With r²SCAN, we obtain for MnFeRuSi (space group F-43m, No. 216) a reflectance (450 nm) of 52 %, a reflectance (550 nm) of 51 %, a reflectance (633 nm) of 51 % and a reflectance (650 nm) of 50 %.

With r²SCAN, we obtain for La2Ni3GaSi4 (space group P-4m2) a field gradient Vzz (La) of 6.30 ×10²¹ V/m², a field gradient's asymmetry (La) of 0.79, a quadrupole coupling size (La) of 31.4 MHz, a highest NQR line (La) of 6.28 MHz, a field gradient Vzz (Ga) of -4.94 ×10²¹ V/m² and a field gradient's asymmetry (Ga) of 0.00.

Calculations on TcO(SO₄) (space group C2/c, No. 15) with r²SCAN shifted to the HSE06 gap yield a refractive index at long wavelengths of 2.19, an electronic permittivity of 4.81, a refractive index at 589 nm of 2.44, a birefringence at long wavelengths of 0.571, a birefringence at 589 nm of 0.911 and an onset of direct absorption at 1 per μm of 2.13 eV.

Calculations on Fr2AgIrF6 (space group Fm-3m) with HSE yield a theoretical band gap of 3.50 eV.